DFT results

HfZr2N4 (Cm) | RPA@r2SCAN | formation energy referenced to the C2/m phases of Hf₃N₄ and Zr₃N₄: 2.537 meV atom⁻¹